Zr4RuOs3 (I4/mmm, no. 139) by r²SCAN → net magnetic moment 0.00 μB per atom
Zn2GaSbSe2 (P3m1, no. 156) by r2SCAN+rVV10 → net magnetic moment 0.00 μB per atom
AgPt2Se3 (P-3m1, no. 164) by r2SCAN+rVV10 → net magnetic moment 0.00 μB per atom
CuGaS2 (P2_1/m, no. 11) by r2SCAN+rVV10 → net magnetic moment 0.00 μB per atom
Tl2Sr2O3 (R-3m, no. 166) by r²SCAN → net magnetic moment 0.00 μB per atom
CaPtH3 (Pm-3m, no. 221) by r²SCAN → net magnetic moment 0.00 μB per atom
Ni2PdAgN (P4/mmm, no. 123) by r²SCAN → net magnetic moment 0.27 μB per atom
MgSc2F8 (Amm2, no. 38) by r²SCAN → net magnetic moment 0.00 μB per atom
BiPtNbO5 (Pm, no. 6) by r2SCAN+rVV10 → net magnetic moment 0.00 μB per atom
tetragonal AgTaO3 by HSE06 → net magnetic moment 0.00 μB per atom
AcHO (R-3m, no. 166) by r2SCAN+rVV10 → net magnetic moment 0.00 μB per atom
β-GaSe (P63/mmc) by vdW-DF-cx → net magnetic moment 0.00 μB per atom
SnBr2 (P-3m1, no. 164) by r2SCAN+rVV10 → net magnetic moment 0.00 μB per atom
Na7Al3O8 (P-1, no. 2) by r2SCAN+rVV10 → net magnetic moment 0.00 μB per atom
SbSeI (C2/m, no. 12) by r2SCAN+rVV10 → net magnetic moment 0.00 μB per atom
TiMo (P4/nmm, no. 129) by r²SCAN → net magnetic moment 0.37 μB per atom